Computed values

alpha-quartz-type beryllium fluoride / PBEsol / bulk modulus K 15 GPa; vs experiment: BeF2 (amorphous): bulk modulus 19 GPa (adiabatic)
ordered Sc₀.₅Ga₀.₅N [R3̄m] / vdW-DF-cx (remark: doubtful: it includes the strain energy of another functional's geometry) / E_form -1.34 eV/atom
D022 TaAl3 [I4/mmm] / PET-OMAD-S (machine-learned potential) (remark: without LO-TO splitting) / highest phonon wavenumber at q = 0 (without LO–TO splitting) 340 cm⁻¹
ordered Sc₀.₅Al₀.₅N [P4/mmm], uniaxial strain ∥ [110]: -1% / GLLB-SC / calculated bandgap energy 2.20 eV